First-principles data

We ran transition-state theory on RPBE//r2SCAN+rVV10 on the reaction SiH4(g) → SiH3* + H* (dissociative adsorption) at the two atoms of one dimer (bare Si and bare Si) on clean Si(001)-2×1, strained by −1.5% in its plane (2.29 nm² cell) (remark: r2SCAN+rVV10 missed its lab check on barriers) and found that its log10(rate/s⁻¹) per free site from the gas at 1 Torr, 400 °C is -0.1, its log10(rate/s⁻¹) per free site from the gas at 1 Torr, 600 °C is 0.6, its log10(rate/s⁻¹) per free site from the gas at 1 Torr, 800 °C is 1.1 and its log10(rate/s⁻¹) per free site from the gas at 1 Torr, 1000 °C is 1.5.